regular As-As bond with added H near the interface of Al2O3 on As-terminated In0.5Ga0.5As(001), 1.2 Å into the In0.5Ga0.5As from interface 1, the upper As-terminated (001) face of In0.5Ga0.5As against Al2O3; r²SCAN (remark: one site in one model; this method missed its lab check); As-H bond length, charge state +1 1.511 Å; harmonic As-H stretch wavenumber, charge state +1 2156 cm-1; anharmonic As–H stretch-mode frequency at charge state +1 2061 cm-1; harmonic As–deuterium stretch wavenumber, q = +1 1535 cm-1; anharmonically corrected As-D stretch wavenumber for charge state +1 1487 cm-1